Calculated properties

| Formula | Symmetry | Case | Method | Result |
|---|---|---|---|---|
| CoCuO₄ | No. 65 | constrained to the IrCuO₄ lattice | r2SCAN meta-GGA | average nearest-neighbor distance 1.892 Å; average Co-site bond length (6 nearest neighbors) 1.897 Å |
| LaKF₄ | No. 123 | constrained to the LaAgF₄ lattice | DFT (PBEsol) | average nearest-neighbor distance 2.424 Å; average K-site bond length (8 nearest neighbors) 2.561 Å |
| Re₃Si | No. 225 | constrained to the Ti₃Si lattice | r2SCAN meta-GGA | average nearest-neighbor distance 2.718 Å; average Re-site bond length (8 nearest neighbors) 2.718 Å |
| Tl₂VSCl₅ | No. 107 | +3% biaxial (001) strain at constant perpendicular cell length | HSE06 hybrid DFT | average nearest-neighbor distance 2.547 Å; shortest bond length from Cl to its first coordination sphere 2.307 Å; longest Cl bond length in the first coordination shell 2.538 Å |
| GaVO4 | P1 | on the lattice of GaNbO4 | DFT (PBEsol) | average nearest-neighbor distance 1.763 Å; V-site bond distance averaged over the first neighbor shell 1.978 Å |
| CoNiAl₂ | No. 51 | constrained to the RhNiAl₂ lattice | r2SCAN meta-GGA | average nearest-neighbor distance 2.520 Å; average Co-site bond length (14 nearest neighbors) 2.695 Å |
| Zr₂NbRh₂ | No. 71 | constrained to the Zr₂NbCo₂ lattice | DFT (PBEsol) | average nearest-neighbor distance 2.547 Å; average Rh-site bond length (3 nearest neighbors) 2.391 Å |
| CsSe3 | P-1 | on the lattice of CsS3 | DFT (PBEsol) | average nearest-neighbor distance 2.636 Å; Se-site bond distance averaged over the first neighbor shell 2.373 Å |